1. amorphous Al2O3 with 7.2 OH per nm², reaction O-H* + Mo(PhEt)2 → O-Mo(PhEt)(PhEt·H)* (Mo(PhEt)2 = bis(ethylbenzene)molybdenum) at a full inhibitor layer of acetylacetone (enol) (bound by Hacac + OH* → C5H7O2* + H2O; 3.6 per nm²), less one molecule per cell,, 1.11 nm² cell, gas at 10 Pa: transition-state theory on HSE06-D3(BJ)//r2SCAN+rVV10 (remark: not checked against measurements; a lower path may exist; an unconfirmed saddle; crowded by its periodic images; one patch of a glass that a learned potential made; the product can fall back, so it assumes a further step that takes 1 s; the slab has a lower form; with estimated vibrations) log10 of the site-normalized net reaction rate in s⁻¹ at 150 °C, with competing channels neglected -35.9, log10 of the site-normalized net reaction rate in s⁻¹ at 250 °C, with competing channels neglected -32.1, log10 of the site-normalized net reaction rate in s⁻¹ at 350 °C, with competing channels neglected -29.6
2. amorphous SiO2 surface with an OH density of 4.1 nm⁻², reaction [C8H10O2Si]H* + RuO4 → [C8H10O2Si]ORuO2(OH)* at a full inhibitor layer of trimethoxy(phenyl)silane (bound by SiPh(OMe)3 + H* → SiC8H11O2* + CH4O; 2.1 per nm²), less one molecule per cell,, at a gas pressure of 10 Pa, in a 1.45 nm² simulation cell: transition-state theory on optB88-vdW//r2SCAN+rVV10 (remark: not checked against measurements; a lower path may exist; one patch of a glass that a learned potential made; the reference layer relaxed to a lower form; the slab has a lower form; with estimated vibrations) log10 of the site-normalized net reaction rate in s⁻¹ at 150 °C, with competing channels neglected -4.4, log10 of the site-normalized net reaction rate in s⁻¹ at 250 °C, with competing channels neglected -3.5, log10 of the site-normalized net reaction rate in s⁻¹ at 350 °C, with competing channels neglected -2.9
3. a-Si3N4 surface bearing 4.3 NH2 groups and 4.3 NH groups per nm², reaction NH2* + BuSH → SBu* + NH3 (BuSH = butanethiol), at a gas pressure of 10 Pa, in a 1.16 nm² simulation cell: transition-state theory on ωB97M-V//r2SCAN+rVV10 (remark: r2SCAN+rVV10 missed its lab check on sticking probabilities; its edge-sharing tetrahedra may be unusually reactive; one patch of a glass that a learned potential made; the slab has a lower form) log10 of the site-normalized net reaction rate in s⁻¹ at 150 °C, with competing channels neglected -6.8, log10 of the site-normalized net reaction rate in s⁻¹ at 250 °C, with competing channels neglected -5.8, log10 of the site-normalized net reaction rate in s⁻¹ at 350 °C, with competing channels neglected -5.1, log10 of the site-normalized net reaction rate in s⁻¹ at 450 °C, with competing channels neglected -4.6
4. bare W(110), reaction Mo(C6H6)2 → C12H11Mo* + H* (by C-H scission) at a full inhibitor layer of butanethiol (bound by BuSH → C4H9* + S* + ½ H2; 2.7 per nm²), 1.48 nm² cell, gas at 10 Pa: transition-state theory on optB88-vdW//r2SCAN+rVV10 (remark: not checked against measurements; a structure isn't fully relaxed; assumes that the H is carried off; from a constrained structure, not a true saddle; the inhibitors move aside, over an unknown barrier; the top may be a constrained point on the way into the layer; the true top may be higher; with estimated vibrations) log10 of the site-normalized net reaction rate in s⁻¹ at 150 °C, with competing channels neglected -7.3, log10 of the site-normalized net reaction rate in s⁻¹ at 250 °C, with competing channels neglected -6.0, log10 of the site-normalized net reaction rate in s⁻¹ at 350 °C, with competing channels neglected -5.1
5. bare Ru(0001) surface, reaction [C5H6O2]H* + AlMe2(OiPr) → [C5H6O2]AlMe(OiPr)* + CH4 (AlMe2(OiPr) = isopropoxodimethylaluminium) at a full inhibitor layer of acetylacetone (enol) (bound by Hacac → C5H7O2* + ½ H2; 2.5 per nm²), at a gas pressure of 10 Pa, in a 1.57 nm² simulation cell: transition-state theory on rev-vdW-DF2//r2SCAN+rVV10 (remark: not checked against measurements; with estimated vibrations) log10 of the site-normalized net reaction rate in s⁻¹ at 150 °C, with competing channels neglected -4.0, log10 of the site-normalized net reaction rate in s⁻¹ at 250 °C, with competing channels neglected -3.6, log10 of the site-normalized net reaction rate in s⁻¹ at 350 °C, with competing channels neglected -3.4
6. amorphous HfO2 with 6.7 OH per nm², reaction C3H9OSi* + H2O → C3H10OSi + OH* at a full inhibitor layer of methoxytrimethylsilane (bound by SiMe3(OMe) + H* → SiC3H9* + CH4O; 2.5 per nm²), 1.19 nm² cell, gas at 10 Pa: transition-state theory on ωB97M-V//r2SCAN+rVV10 (remark: r2SCAN+rVV10 missed its lab check on layers' densities and losses; one patch of a glass that a learned potential made) log10 of the site-normalized net reaction rate in s⁻¹ at 150 °C, with competing channels neglected -1.1, log10 of the site-normalized net reaction rate in s⁻¹ at 250 °C, with competing channels neglected -0.8, log10 of the site-normalized net reaction rate in s⁻¹ at 350 °C, with competing channels neglected -0.6, log10 of the site-normalized net reaction rate in s⁻¹ at 450 °C, with competing channels neglected -0.5
7. bare Mo(110) surface, reaction Ru(EtCp)2 → Ru(EtCp)* + EtCp* (Ru(EtCp)2 = bis(ethylcyclopentadienyl)ruthenium) at a full inhibitor layer of butanal (bound by butanal → C4H7O* + ½ H2; 5.9 per nm²), at a gas pressure of 10 Pa, in a 1.54 nm² simulation cell: transition-state theory on r2SCAN+rVV10 (remark: not checked against measurements; a structure isn't fully relaxed; from a constrained structure, not a true saddle; the final products' energy is unknown; with estimated vibrations) log10 of the site-normalized net reaction rate in s⁻¹ at 150 °C, with competing channels neglected -96.2, log10 of the site-normalized net reaction rate in s⁻¹ at 250 °C, with competing channels neglected -78.1, log10 of the site-normalized net reaction rate in s⁻¹ at 350 °C, with competing channels neglected -65.8
8. clean TiN(100) surface, reaction RuO4 → RuO4* (between the inhibitors) at a full inhibitor layer of benzotriazole (bound by benzotriazole → C6H4N3* + ½ H2; 5.0 per nm²), at a gas pressure of 10 Pa, in a 1.78 nm² simulation cell: transition-state theory on r2SCAN+rVV10 (remark: not checked against measurements; from a constrained structure, not a true saddle; the adsorbed precursor is ionized, so this holds only at about one per cell; the top may be a constrained point on the way into the layer; with estimated vibrations) log10 of the site-normalized net reaction rate in s⁻¹ at 150 °C, with competing channels neglected -24.8, log10 of the site-normalized net reaction rate in s⁻¹ at 250 °C, with competing channels neglected -20.0, log10 of the site-normalized net reaction rate in s⁻¹ at 350 °C, with competing channels neglected -16.6